Simulation summary

NaLaTi2O6 [Pmm2] | GGA-PBE | computed band gap Eg 2.07 eV
AuInMn3O8 [Cm] | vdW-DF-cx (remark: doubtful: the gap is so narrow that the bands may be crossed or inverted) | computed band gap Eg 0.07 eV